Calculated properties

GGA-PBEsol run on PdZrSb₂ (No. 129) finished: formation energy = -0.61 eV per atom
r2SCAN+D3(BJ) run on NaCuZrTe₃ (No. 62), (100)-oriented surface, 22.1 Å thick film finished: ionization energy = 3.59 eV
r2SCAN+SOC run on Pt₃NiAl₂ (No. 12), Ag atom occupying a Pt lattice site (Ag_Pt) (next to 6 Al, 2 Ni and 4 Pt), substitution level 1/18 finished: density of states within about 0.4 eV of the Fermi level = 0.367 states/eV per atom
MACE-MPA-0 (machine-learned potential) run on Mg₂AgAlSe₄ (No. 121), (100)-oriented surface, 14.9 Å thick film finished: surface energy = 0.71 J/m²
GGA-PBEsol run on Sb4Se3Te3 (Immm), (010) surface, 6.0 Å film finished: work function = 4.04 eV
GGA-PBEsol run on MgPd₆Ag₅ (No. 12), neutral Pd vacancy (V_Pd) (next to 7 Ag, 1 Mg and 4 Pd), calculated in a cell of 36 atoms finished: density of states within about 0.4 eV of the Fermi level = 0.481 states/eV per atom
r²SCAN run on Mg3WO6 (P21/c) finished: formation energy = -2.72 eV per atom
N12 run on B2 cobalt monosilicide, Pd atom occupying a Co lattice site (Pd_Co), substitution level 1/16 finished: substitution energy = 0.97 eV
GAM run on Ni₅Ga₆ (No. 71) finished: density of states within about 0.4 eV of the Fermi level = 0.416 states/eV per atom
r²SCAN run on BaAgSi (P63/mmc), (11-20) surface, 8.7 Å film finished: mean distance to the nearest neighbour = 2.780 Å, distance between the film's outermost nuclei = 6.730 Å, shortest distance between two atoms = 2.471 Å
r²SCAN run on MgZn₂S₂Se (No. 44), (100)-oriented surface, 11.7 Å thick film finished: ionization energy = 6.20 eV
GGA-PBEsol run on Mo₂W₂Cr₉ (No. 160) finished: formation energy = 0.09 eV per atom
r²SCAN run on stannite Cu₂CdSiTe₄, As atom occupying a Cd lattice site (As_Cd), substitution level 1/4 (remark: doubtful) finished: net spin moment of the cell = 0.111 μB, largest spin moment on one atom = 0.041 μB
rev-vdW-DF2 run on HfNbSnS₆ (No. 149), two-dimensional (2D) nanosheet, number of layers: 2 finished: cleavage energy = 0.32 J/m²
HSE03 run on β-sodium metagallate, (010)-oriented surface, 7.2 Å thick film (remark: doubtful: it includes the strain energy of another functional's geometry) finished: surface energy = 1.15 J/m²
PET-OMAD-S (machine-learned potential) run on Sc₅PdGa₄ (No. 123) finished: elastic constant C44 = 66.37 GPa, Poisson's ratio (Hill average) = 0.317, longitudinal speed of sound in a polycrystal = 4.900 km/s, transverse speed of sound in a polycrystal = 2.538 km/s, elastic Debye temperature = 322.6 K